First-principles data

| Compound | Symmetry | Case | measured | Method | Remark | VBM depth below vacuum [eV] |
|---|---|---|---|---|---|---|
| Ga₃As₂Sb | Imm2, orthorhombic | (100) facet, 4.1 Å thin film | - | PBEsol | - | 5.1 |
| alpha-AlH₃ | - | (112̄0) facet, 11.0 Å thin film | - | HSE06 | - | 7.3 |
| ZrO₂ | - | (100)-oriented film, ~9 Å thick, outermost Zr replaced by Sn | - | PBE | - | 5.8 |
| MgWO₄ | I4₁/amd, tetragonal | (110) facet, 7.1 Å thin film | - | PBEsol | - | 7.2 |
| 1T-HfS₂ | - | ultrathin sheet, 4-layer stack | - | LDA | - | 6.5 |
| beta-Si3N4 | P63/m | (0001) surface, 7.3 Å film | - | LAK | - | 6.0 |
| InScSe₃ | P6₃/mmc, hexagonal | (112̄0) facet, 8.6 Å thin film | - | PBE | - | 5.3 |
| chalcopyrite AgAlSe2 | I-42d | (110) surface, 6.3 Å film | - | PBEsol | - | 5.8 |
| BiSbSe3 | C2/m | sheet, 2 layers | - | HSE06 | - | 5.7 |
| wurtzite ZnSe | P63mc | (10-10) surface, 10.3 Å film | ZnSe (F-43m): ionisation energy = 6.82 eV (vacuum-cleaved surface) | WC | - | 5.7 |
| Rb₂PdC₂ | P3̄m1, trigonal | (112̄0) facet, 8.0 Å thin film | - | HSE06@PBE | - | 3.6 |
| SnF₄ | I4/mmm, tetragonal | ultrathin sheet, 1L | - | rev-vdW-DF2 | - | 10.8 |
| HfZrSn₂S₈ | Pm, monoclinic | ultrathin sheet, 1L | - | HSE06@PBE | - | 7.2 |
| GaAlAs2 | P3m1 | (11-20) surface, 8.0 Å film | - | HSE06 | - | 5.8 |
| GaAlN₂ | Pmn2₁, orthorhombic | (100) facet, 6.3 Å thin film | - | PBE | - | 5.8 |
| In₂Hf₂O₇ | C2/m, monoclinic | (010) facet, 4.5 Å thin film | - | PBE | - | 6.5 |
| InGaSeTe | R3m, rhombohedral | ultrathin sheet, 2-layer stack | - | HSE06@PBE | doubtful | 5.2 |
| cubic CdF₂ | - | (111) facet, 15.6 Å thin film | CdF2 (Fm-3m): ionisation energy = 11.7 eV (photoemission threshold, Ar-sputtered and annealed surface, UPS) | PBEsol | - | 8.2 |
| K₂Se₃ | Cmc2₁, orthorhombic | (110) facet, 6.0 Å thin film | - | LDA | - | 4.4 |
| Bi2Te3 | - | sheet | - | HSE06 | - | 5.8 |
| PtPI | P3m1 | sheet, 1 layer | - | PBE+D3(BJ) | doubtful | 4.4 |
| Mg2SnSiN4 | I-4 | (100) surface, 9.4 Å film | - | PBEsol | - | 5.2 |
| LiCl | - | (110)-oriented film, ~7 Å thick, outermost Li replaced by Cu | - | PBE | - | 5.3 |
| MoSeTe | P3̄m1, trigonal | ultrathin sheet, 1L | - | HSE06@PBE | doubtful | 5.6 |